Simulation summary

P in No. 6 by r2SCAN+rVV10 shifted to the HSE06 gap → calculated E_onset − Eg 0.48 eV, direct absorption onset at α = 10 μm⁻¹ 2.63 eV, optical absorption coefficient for vertical transitions at a wavelength of 589 nm 0.00 per μm, ideal solar cell efficiency η (thickness L = 0.5 μm, direct absorption) 14.0 %